At the rev-vdW-DF2 level, the band of the O-H stretch of hydrogen-bonded OH bonded to Si (the 3rd highest in wavenumber of 3 such; one mode per cell) at the reacting site after the step O-H* + SiMe3(NMe2) → O-SiMe2(NMe2)* + CH4 on amorphous SiO₂ with a surface OH density of 4.1 nm⁻² (A_cell = 1.5 nm²) (remark: one small patch, and a learned potential made the glass; the product may have lower forms) shows a mean length of the bonds involved in the stretch of 1.057 angstrom.
At the rev-vdW-DF2 level, the band of the C-Si stretch of SiH3 bonded to C (mixed with the motion of the slab's own bonds; one mode per cell) at the reacting site after the step SiH4(g) → SiH3* + H* (at two bonded surface atoms (bare Si and bare C)) on otherwise H-terminated 4H-SiC(112̄0) (A_cell = 1.1 nm²) (remark: the product may have lower forms) shows a mean length of the bonds involved in the stretch of 1.920 angstrom.
At the GGA-PBEsol level, the band of the Si-H stretch of SiH bonded to three Si (one mode per cell) at the reacting site after the step SiH4(g) → SiH3* + H* (at the two atoms of one dimer (bare Si and bare Si)) on clean (2 × 1) Si(001) surface (A_cell = 2.4 nm²) (remark: the product may have lower forms) shows a mean length of the bonds involved in the stretch of 1.508 angstrom.
According to GGA-PBEsol, the band of the Si-H stretch of SiH bonded to three Ge (one mode per cell) at the reacting site after the step Si-H* + Hf(NMe2)4 → Si-Hf(NMe2)3* + HNMe2 on Si₀.₅Ge₀.₅(100)-(2×1) at 1 ML H coverage (one H on each dimer atom) (A_cell = 1.2 nm²) (remark: one random arrangement of the alloy; the product may have lower forms) has a mean length of the bonds involved in the stretch of 1.511 angstrom.
According to GGA-PBEsol, the band of the symmetric C-H stretch of CH3 bonded to Si (3 modes per cell) at the reacting site after the step SiMe3(NMe2) → SiMe3* + NMe2* on m-HfO₂(1̄11) surface without adsorbates (A_cell = 1.3 nm²) (remark: the product may have lower forms) has a mean length of the bonds involved in the stretch of 1.104 angstrom.
According to rev-vdW-DF2, the band of the antisymmetric C-H stretch of CH3 bonded to C (6 modes per cell) at the reacting site after the step N-H* + Hf(NEtMe)4 → N-Hf(NEtMe)3* + HNEtMe on AlN(101̄0) with all Al on-top sites singly occupied by NH₂ and all N on-top sites by H (A_cell = 0.9 nm²) (remark: the product may have lower forms) has a mean length of the bonds involved in the stretch of 1.102 angstrom.
According to GGA-PBEsol, the band of the Mo-O stretch of O bonded to Al and Mo (one mode per cell) at the reacting site before the step O-H* + O-MoF5* → (O)2MoF4* + HF (earlier: MoF6 binds at O-H and loses F as HF) on hydroxylated α-Al₂O₃(0001) (15.3 bridging OH/nm²) (A_cell = 1.4 nm²) has a mean length of the bonds involved in the stretch of 1.763 angstrom.
According to r2SCAN+rVV10, the band of the symmetric N-H stretch of hydrogen-bonded NH2 bonded to Si (one mode per cell) at the reacting site after the step N-H* + MoF6 → N-MoF5* + HF on β-Si₃N₄(0001) with NH₂ and NH coverages of 6.0 and 6.0 nm⁻² (A_cell = 1.5 nm²) (remark: the product may have lower forms) has a mean length of the bonds involved in the stretch of 1.013 angstrom, an interatomic force constant along the bond axis, from the Cartesian Hessian of 41.3 eV/Å² and a H-bond length d(H···N) of 2.18 angstrom.